DFT results

Formula & Symmetry & Theory & Remark & Result & experimental value \\
\hline
orthorhombic CsAgNpS$_{3}$ & Cmcm & r2SCAN & - & mass per unit volume 5.70 g/cc; cohesion energy 4.28 eV atom⁻¹ & - \\
CsFeCl4 & C2/m & r2SCAN+U+rVV10 & - & highest magnetic moment on any atom 3.93 μ_B; spontaneous magnetization 0.00 T; magnetic energy difference ΔE = E$_{other}$ − E$_{FM}$ (lowest-energy other order) -102 meV per magnetic atom & - \\
rhombohedral CsRbCl$_{2}$ & R$\bar{3}$m & r2SCAN & - & mass per unit volume 3.04 g/cc; energy above the convex hull of competing phases 6 meV atom⁻¹; cohesion energy 3.24 eV atom⁻¹ & - \\
tetragonal RuO(AsO$_{4}$) & P4/n & r2SCAN & - & formation energy per atom -1.1 eV atom⁻¹ & - \\
Ba2CoUO6 & Fm-3m & r2SCAN+U & - & mass per unit volume 7.50 g/cc; energy above the convex hull of competing phases -20 meV atom⁻¹ & - \\
monoclinic ZrTiN$_{2}$Cl$_{2}$ & P2$_{1}$/m & G0W0 with the Wannier-Mott model (from r2SCAN) & with the binding by the Wannier-Mott model & calculated E$_{g}$^opt (G0W0+BSE) 2.19 eV & - \\
tetragonal GeF$_{2}$ (germanium difluoride) & P4$_{1}$2$_{1}$2 & r2SCAN+rVV10 & - & mass per unit volume 3.94 g/cc; energy above the convex hull of competing phases 23 meV atom⁻¹; cohesion energy 4.14 eV atom⁻¹ & GeF2 (P212121): cohesive energy 4.19 eV per atom (heats of formation); GeF2 (orthorhombic, P212121): density 3.64 g/cm³ (298 K) \\
orthorhombic KGaO$_{2}$ (potassium metagallate) & Pna2$_{1}$ & PBE & - & mass per unit volume 3.65 g/cc; energy above the convex hull of competing phases 6 meV atom⁻¹; cohesion energy 4.26 eV atom⁻¹ & KGaO2 (Pbca): density 3.78 g/cm³ \\
cubic MgAu$_{2}$Ga & Fm$\bar{3}$m & PBE & - & net magnetic moment μ 0.0 μB per atom & - \\
KIr2B2 & I4/mmm & PBE & - & mass per unit volume 7.91 g/cc; energy above the convex hull of competing phases -84 meV atom⁻¹; cohesion energy 5.86 eV atom⁻¹; D(E$_{F}$) 0.24 per eV per atom & - \\
BaF2 & P21/m & HSE06 & - & formation energy per atom -4.0 eV atom⁻¹ & BaF2 (Fm-3m): formation enthalpy -1200 kJ/mol (298 K) \\
K11LiMn4O16 & I-42m & r2SCAN+U & - & mass per unit volume 2.84 g/cc; energy above the convex hull of competing phases 7 meV atom⁻¹ & - \\
orthorhombic LiGaB$_{2}$O$_{5}$ & Pna2$_{1}$ & r2SCAN & - & net magnetic moment μ 0.0 μB per atom & - \\
orthorhombic Y$_{3}$O$_{3}$BrCl$_{2}$ & Cmme & r2SCAN+D4 & - & mean atomic volume 18 Å^3/atom & - \\
Hg3AlAsTe3 & R3m & r2SCAN+rVV10 & - & net magnetic moment μ 0.0 μB per atom & - \\
trigonal LiMn$_{5}$O$_{6}$ & P31m & r2SCAN+U & the magnetic order is undecided & net magnetic moment μ 0.4 μB per atom & - \\